Simulation summary

Within PET-OMat-S (machine-learned potential), monoclinic Ag₂CuRbSe₂ [C2/m, no. 12] (remark: without LO-TO splitting) is found to have a highest zone-center phonon frequency of 299 cm⁻¹.
rhombohedral CoCl₃ (cobalt(III) chloride) [R-3, no. 148] was studied in MS2 (remark: doubtful: it includes the strain energy of another functional's geometry), where its energy relative to the C2/m structure equals 0.52 meV/atom.
cubic Zn₇Ru [Fm-3m, no. 225] (-1% axial strain in the [001] direction) was studied in r2SCAN, where its volume equals 14 Å³ per atom.
Within LDA, monoclinic RhCuI₆ [C2/m, no. 12] is found to have a density of states within about 0.2 eV of the Fermi level of 0.794 states/eV per atom.
trigonal ordered TiS₀.₇₅Se₀.₂₅Te [P3m1, no. 156] was studied in rev-vdW-DF2 (remark: doubtful), where its density of states within about 0.4 eV of the Fermi level equals 0.810 states/eV per atom.
tetragonal NiCoPt₆Fe₄ [P4/mmm, no. 123] (under an applied pressure of 2 GPa) was studied in HSE06, where its density of states within about 0.4 eV of the Fermi level equals 0.408 states/eV per atom, its spin polarisation near the Fermi level equals -46.44 % and its largest spin moment on one atom equals 3.450 μB.
rhombohedral InScS₂ [R3m, no. 160] was studied in LDA, where its volume equals 21 Å³ per atom.
tetragonal Li₈Cu [I4/mmm, no. 139] was studied in PET-OMat-S (machine-learned potential), where its shear modulus (Hill average) equals 7.47 GPa, its Young's modulus (Hill average) equals 19.61 GPa, its elastic constant C11 equals 29.61 GPa, its elastic constant C12 equals 7.85 GPa, its elastic constant C13 equals 14.99 GPa and its elastic constant C33 equals 22.63 GPa.
KRhSe2 [R-3m] was studied in PET-OMAD-S (machine-learned potential), where its lowest optical phonon at the zone centre (negative if imaginary) equals 100.9 cm⁻¹.
Within RPA@r2SCAN, rhombohedral RuY [R-3m, no. 166] is found to have an energy relative to the CsCl type structure of 299.1 meV/atom.
tetragonal Ni₅Mn₄ [I4/mmm, no. 139] was studied in HSE06 (remark: not the ground state), where its formation energy equals -0.2 eV per atom.
AlSb [Cm] was studied in HSE06 (remark: doubtful), where its density of states within about 0.2 eV of the Fermi level equals 0.262 states/eV per atom.